## WMoP2I2 (P-6m2), at 2 GPa
PBE+D3(BJ) results
ΔV/V0: -2.352 %

## TiMo (R-3m), at 3 GPa
r²SCAN results
ΔV/V0: -1.691 %

## Cd3B2Ge3C2 (P-6m2), at 3 GPa
r²SCAN results
ΔV/V0: -2.958 %

## KTaO2S (P4/mmm), at 20 GPa
GGA-PBE results
ΔV/V0: -10.91 %

## Y2MnFeO6 (P-6m2), at 4 GPa
GGA-PBEsol results
remark: not the ground state
ΔV/V0: -2.287 %

## alpha-gallia (R-3c), at 6 GPa
GGA-PBEsol results
ΔV/V0: -2.545 %

## Co4InTl (P-6m2), at 2 GPa
LDA results
ΔV/V0: -1.098 %

## MgCu2O3 (P4mm), at 6 GPa
rev-vdW-DF2 results
ΔV/V0: -15.58 %

## KAgBr2 (P-3m1), at 1 GPa
r²SCAN results
ΔV/V0: -3.303 %

## Ti2MoN3 (I4/mmm), at 12 GPa
GGA-PBEsol results
ΔV/V0: -3.420 %

## MoSi7C8 (R3m), at 6 GPa
GGA-PBE results
ΔV/V0: -2.643 %

## SrMgOS (R3m), at 12 GPa
GGA-PBE results
ΔV/V0: -12.41 %

## GaBAs2 (R3m), at 3 GPa
GGA-PBE results
ΔV/V0: -3.295 %

## zinc tin antimonide (I-42d), at 4 GPa
r²SCAN results
ΔV/V0: -6.853 %

## CaHf2W2S6 (P4/mmm), at 5 GPa
GGA-PBEsol results
ΔV/V0: -4.457 %

## TlInNP (R3m), at 6 GPa
GGA-PBEsol results
ΔV/V0: -6.304 %

## Hf2ZrO6 (P-3m1), at 2.5 GPa
GGA-PBEsol results
ΔV/V0: -0.932 %

## Ge3SnS2Te2 (P4/mmm), at 0.5 GPa
r²SCAN results
ΔV/V0: -0.843 %

## WHfS3Te (P3m1), at 1.5 GPa
r2SCAN+D3(BJ) results
ΔV/V0: -3.498 %

## Ga2SeS (P-6m2), at 2 GPa
PBE+D3(BJ) results
ΔV/V0: -5.103 %

## Pt2Ni3Ge2Si3 (P3m1), at 12 GPa
r²SCAN results
ΔV/V0: -7.574 %

## AuAlI4 (R-3m), at 2 GPa
PBE+D3(BJ) results
ΔV/V0: -6.119 %

## α-MoSi2 (I4/mmm), at 6 GPa
GGA-PBEsol results
ΔV/V0: -2.572 %

## BaSrZr2O6 (P4/mmm), at 3 GPa
LDA results
ΔV/V0: -1.623 %

## manganese bismuth (P63/mmc), at 3 GPa
GGA-PBEsol results
ΔV/V0: -4.232 %

## Tl3Al3P3SbAs2 (P31m), at 2 GPa
GGA-PBEsol results
ΔV/V0: -3.018 %

## ε-zirconium dihydride (I4/mmm), at 12 GPa
GGA-PBEsol results
ΔV/V0: -7.265 %

## PbHgS2 (R3m), at 1.5 GPa
r2SCAN+D3(BJ) results
ΔV/V0: -2.162 %

## K3NaCrCl6 (R-3m), at 4 GPa
r²SCAN results
ΔV/V0: -14.94 %

## indium niobate (P-4m2), at 2 GPa
GGA-PBEsol results
ΔV/V0: -1.126 %

## In3P2Sb (I-4m2), at 4.5 GPa
GGA-PBEsol results
ΔV/V0: -6.600 %

## Sc3In2N5 (R-3m), at 2 GPa
GGA-PBEsol results
ΔV/V0: -0.976 %